DFT results

crystal & case & functional & remark & binding energy of the Ta 4f7/2 photoemission line (zero at the Fermi level, calibrated using one measured line) [eV] \\
\hline
bare cubic TaN(100), distorted & surface Ta atom (bonded to 5 N, and to N and Si of the adsorbate; 0.4 Å below the adsorbate-free surface's top heavy atom) beside reacted SiH3(NiPr2) (split into C6H16NSi (on N and Ta) and H (on Ta)), coverage 0.65 per nm² & r²SCAN ΔSCF on r²SCAN+rVV10 geometries & its lab check passed, but had no case like this; the thin slab distorts; the surface is metastable, as it has a lower form; the slab is probably too thin, so it may be 0.4 eV off; its calibration, in a metal, may not carry over; other products may be lower & 24.00 \\